Hf2ZrTiN4 (space group P2/m, monoclinic) ((100) biaxial strain, ε = -1%) was studied in MACE-MPA-0 (machine-learned potential), where its E_strain equals 3.245 meV per atom and its average in-plane stress (σxx + σyy)/2 (tensile > 0) equals -4.602 GPa.

B20 CoSi ((001) biaxial strain, ε∥ = +3.6%, ε⊥ = 0) was studied in GFN1-xTB (tight binding), where its E_strain equals 36.17 meV per atom and its average in-plane stress (σxx + σyy)/2 (tensile > 0) equals 12.49 GPa.

K4AlTaCl12 (space group R-3m, rhombohedral) ((10-10) biaxial strain, ε∥ = +2.4%, ε⊥ = 0) was studied in MACE-MPA-0 (machine-learned potential) (remark: doubtful: it relaxed to a cell whose proportions differ from the given one's by over 8%), where its E_strain equals 1.574 meV per atom and its average in-plane stress (σxx + σyy)/2 (tensile > 0) equals 0.302 GPa.

LaPt5 (space group P6/mmm, hexagonal) ((0001) biaxial strain, ε = -3%) was studied in GGA-PBE, where its E_strain equals 38.54 meV per atom and its average in-plane stress (σxx + σyy)/2 (tensile > 0) equals -11.34 GPa.

Within GGA-PBE, GaAlNP (space group P3m1, trigonal) (+1.2% [11-20] uniaxial strain) is found to have an E_strain of 0.913 meV per atom and a stress along the uniaxial loading direction (positive for tension) of 1.466 GPa.

RuRhCo8 (space group P3m1, trigonal) (+1% [11-20] uniaxial strain) was studied in MACE-MPA-0 (machine-learned potential), where its E_strain equals 1.014 meV per atom and its stress along the uniaxial loading direction (positive for tension) equals 2.736 GPa.

Within r²SCAN, wurtzite ZnTe (space group P63mc) (+3% biaxial strain in the (0001) plane, other dimensions held) is found to have an E_strain of 17.69 meV per atom and an average in-plane stress (σxx + σyy)/2 (tensile > 0) of 3.141 GPa.

Within PET-OMat-S (machine-learned potential), Hf2Ti3CN4 (space group C2/m) (+3% biaxial strain in the (100) plane, other dimensions held) is found to have an E_strain of 35.19 meV per atom and an average in-plane stress (σxx + σyy)/2 (tensile > 0) of 16.20 GPa.

Within SevenNet-l3i5 (machine-learned potential), Pd2NiPtGe4 (space group Pm, monoclinic) ((100) biaxial strain, ε = +1.5%) is found to have an E_strain of 2.387 meV per atom and an average in-plane stress (σxx + σyy)/2 (tensile > 0) of 1.610 GPa.

Within SevenNet-0 (machine-learned potential), CdGeAs2 (space group Amm2, orthorhombic) ((001) biaxial strain, ε = -2%) is found to have an E_strain of 1.681 meV per atom and an average in-plane stress (σxx + σyy)/2 (tensile > 0) of -0.536 GPa.

Within EAM (force field), NiCu5Al2 (space group R-3m) (-2% biaxial strain in the (11-20) plane) is found to have an E_strain of 7.149 meV per atom and an average in-plane stress (σxx + σyy)/2 (tensile > 0) of -4.555 GPa.

stannite-type Cu2ZnSnS4 (sheared by +0.75% between the [110] and [001] axes) was studied in GGA-PBEsol, where its E_strain equals 0.138 meV per atom and its shear stress τ equals 0.315 GPa.

Nb4TiN5 (space group I4/mmm, tetragonal) ((100) biaxial strain, ε = -0.5%) was studied in r²SCAN, where its E_strain equals 0.804 meV per atom and its average in-plane stress (σxx + σyy)/2 (tensile > 0) equals -2.606 GPa.

Within SevenNet-0 (machine-learned potential), HfTiO4 (space group I-4m2) (-3% biaxial strain in the (100) plane, other dimensions held) is found to have an E_strain of 31.75 meV per atom and an average in-plane stress (σxx + σyy)/2 (tensile > 0) of -13.82 GPa.

YAlO3 (space group R-3c, rhombohedral) (-3.6% [0001] uniaxial strain) was studied in GGA-PBEsol, where its E_strain equals 14.89 meV per atom and its stress along the uniaxial loading direction (positive for tension) equals -13.19 GPa.

GaAl3S6 (space group R3) (+1.6% biaxial strain in the (0001) plane, other dimensions held) was studied in PET-OMat-S (machine-learned potential), where its E_strain equals 6.217 meV per atom and its average in-plane stress (σxx + σyy)/2 (tensile > 0) equals 3.374 GPa.

Within PET-MAD-S 1.6+D3(BJ) (machine-learned potential), 4H-SiC (space group P63mc) (-2% uniaxial strain along [0001]) is found to have an E_strain of 6.624 meV per atom and a stress along the uniaxial loading direction (positive for tension) of -10.38 GPa.

Within r2SCAN+D3(BJ), W2MoS6 (space group P3m1, trigonal) ((0001) biaxial strain, ε = -1.5%) is found to have an E_strain of 7.897 meV per atom and an average in-plane stress (σxx + σyy)/2 (tensile > 0) of -4.809 GPa.

Within Stillinger-Weber (force field), CdZnSSe (space group Cm, monoclinic) ((010) biaxial strain, ε = +1.5%) is found to have an E_strain of 4.247 meV per atom and an average in-plane stress (σxx + σyy)/2 (tensile > 0) of 1.898 GPa.

Pt2SnSi (space group Pmn21, orthorhombic) ((001) biaxial strain, ε = -1%) was studied in GGA-PBEsol (remark: doubtful), where its E_strain equals 2.486 meV per atom.

Within MACE-MPA-0 (machine-learned potential), VMoN2 (space group P63/mmc, hexagonal) ((0001) biaxial strain, ε = +0.8%) is found to have an E_strain of 2.472 meV per atom and an average in-plane stress (σxx + σyy)/2 (tensile > 0) of 5.147 GPa.

Within MACE-MPA-0 (machine-learned potential), zinc blende ZnS (space group F-43m, cubic) (+0.75% [111] uniaxial strain) is found to have an E_strain of 0.408 meV per atom and a stress along the uniaxial loading direction (positive for tension) of 0.857 GPa.

Within GGA-PBE, RbCl (space group Pm-3m) (-1% biaxial strain in the (110) plane) is found to have an E_strain of 0.657 meV per atom and an average in-plane stress (σxx + σyy)/2 (tensile > 0) of -0.336 GPa.

Within SevenNet-l3i5 (machine-learned potential), Zr3TiO8 (space group I-42m, tetragonal) ((110) biaxial strain, ε = -1%) is found to have an E_strain of 0.511 meV per atom and an average in-plane stress (σxx + σyy)/2 (tensile > 0) of -0.819 GPa.